Simulation summary

According to HSE06, the Mg<sub>Ga</sub>–Zn<sub>Ga</sub> pair in α-gallium nitride (charge 0, spin 1, about Cs symmetry, nucleus: Ga with 4 N at 1.94 to 1.95 Å, 4.91 Å from the atom with the most spin, mean of 2 alike) (remark: probably depends on the cell's size; the sign means little, as η is near 1) has a ⁶⁹Ga quadrupole coupling constant of 1.84 MHz and a quadrupolar asymmetry parameter η<sub>Q</sub> of 0.93. According to HSE06, the N<sub>O</sub>–Sn<sub>Ga</sub> pair in monoclinic gallium oxide (charge +1, spin 1/2, on the Ga site with 6 O at a mean 2.00 Å and the O site with 3 Ga at a mean 1.87 Å, about Cs symmetry, nucleus: Ga with 3 O at 1.82 to 1.85 Å and 1 N at 1.89 Å, 1.89 Å from the atom with the most spin, mean of 2 alike) has a ⁶⁹Ga quadrupole coupling constant of 15.6 MHz, a quadrupolar asymmetry parameter η<sub>Q</sub> of 0.71, an atomic spin population (Voronoi partitioning) of -0.002 electrons, a spin-up minus spin-down s occupation in the atom's PAW sphere of -0.006 electrons, a p contribution to the site's PAW-sphere spin magnetisation of -0.010 electrons and a d-projected spin magnetization within the atom's PAW sphere of 0.008 electrons.